Computed values

HSE gives the point defect V_{W} in Mg3WO6 (space group R-3) (Wyckoff site 3b, x = 0, y = 0, z = 0.5) a transition level above valence band (+4/+3) of 1.22 eV, a transition level below conduction band (+4/+3) of 3.59 eV, a transition level above valence band (-2/-5) of 3.35 eV, a transition level below conduction band (-2/-5) of 1.46 eV, a transition level above valence band (-5/-6) of 4.04 eV and a transition level below conduction band (-5/-6) of 0.77 eV.